## Fe4CoGa (P4/mmm, #123)
HSE12s results
electronic density of states near the Fermi level (within about 0.2 eV): 0.221 states/eV per atom
spin polarization P close to the Fermi level: -8.75 %
largest atomic spin magnetic moment: 3.405 μB

## MgHgZn2Te4 (I-4, #82), Ga dopant on a Zn site (site 1 of 2), site fraction 1/8
r2SCAN results
remark: doubtful
ΔE_sub: 0.98 eV

## AlVO4 (Cmcm), (110) surface, 9.1 Å film
r2SCAN results
ionization energy: 8.06 eV

## V4Mo3Fe (P4/mmm, #123)
r2SCAN results
remark: doubtful
electronic density of states near the Fermi level (within about 0.4 eV): 0.678 states/eV per atom
spin polarization P close to the Fermi level: 10.99 %
largest atomic spin magnetic moment: 2.455 μB